With PBEsol on HSE06 geometries, we obtain for a Ga dangling bond (backed by three N) with Si in place of the Ga (charge 0; 0.6 Å into the GaN from the interface at the Ga face (0001) of GaN; nearest its centre are Si at 0.0 Å, N at 1.9 Å and N at 1.9 Å) in a stack of GaN capped with SiO2 on its polar surfaces (remark: atoms' shifts narrowly missed their lab check; one small model of the interface) an initial-state ΔBE(N 1s) due to the defect (avg. of 3 atoms, 1.9 Å from defect center) of 0.23 eV, a defect-induced initial-state Ga 2p binding-energy shift averaged over 2 atoms 3.1 Å from the defect center (lower-valued of 2 site types at that distance) of 0.13 eV, a defect-induced ΔEB(Ga 2p) (initial state, averaged over 2 atoms 3.1 Å from the defect center, higher of 2 distinct values there) of 0.17 eV, an initial-state contribution to the defect-induced O 1s binding-energy shift of an atom 3.2 Å from the defect's center of 0.15 eV, an initial-state contribution to the defect-induced Ga 2p binding-energy shift of an atom 3.2 Å from the defect's center of 0.14 eV and an initial-state Ga 2p core-level shift (CLS) in binding energy due to the defect for a single atom at 3.3 Å from its centre (3rd highest in value of 3 inequivalent sites there) of 0.02 eV.
With PBEsol on HSE06 geometries, we obtain for an N dangling bond (backed by two Si) (charge +1; 3.4 Å into the amorphous Si3N4 from the interface at the N face (000-1) of Al0.25Ga0.75N; nearest its centre are N at 0.0 Å, N at 1.5 Å and Si at 1.8 Å) in a stack of Si3N4 on the polar faces of Al0.25Ga0.75N (remark: atoms' shifts narrowly missed their lab check; one small model of the interface; the defect has rebonded away from its first site) an initial-state contribution to the defect-induced N 1s binding-energy shift of an atom 2.7 Å from the defect's center of 0.05 eV, an initial-state contribution to the defect-induced Si 2p binding-energy shift of an atom 2.8 Å from the defect's center of 0.38 eV, an initial-state contribution to the defect-induced N 1s binding-energy shift of an atom 2.8 Å from the defect's center of 0.86 eV, an initial-state contribution to the defect-induced N 1s binding-energy shift of an atom 2.9 Å from the defect's center of 0.53 eV, a defect-induced N 1s core-level binding energy shift (initial-state approximation, single atom at 3.1 Å from the defect centre, lower-valued of 2 groups there) of -0.07 eV and an initial-state N 1s BE shift due to the defect for the atom with the higher of 2 distinct values 3.1 Å from its center of 0.29 eV.